Simulation summary

* Sc2Hf5O13 (P1): DFT-PBE atomic volume 11.6 Å3/atom
* Eu3Be3AsP2 (P-62m): r2SCAN+rVV10 bulk modulus K 76 GPa